Calculations on an O atom (bonded to 1 In and 1 Ga; 3.28 Å from the defect) at an O vacancy (charge 0; the missing O was bonded to 1 In, 1 Ga and 2 Zn; nearest metals Ga at 1.7 Å, Zn at 1.7 Å, In at 2.6 Å, Zn at 2.8 Å and Ga at 3.7 Å) in amorphous InGaZnO4 quenched at 3 K/ps with HSE06 on r²SCAN geometries (remark: such values missed their lab check; a learned potential made the glass) yield a ¹⁷O quadrupolar coupling constant C_Q of 5.31 MHz.